SrCu3InTe4 (space group Ama2) by PBE0 -> calculated smallest direct gap 2.338 eV
trigonal GaBP₂ (space group P3m1), +1.6% biaxial strain in the (11-20) plane by evGW0@r2SCAN -> calculated smallest direct gap 1.359 eV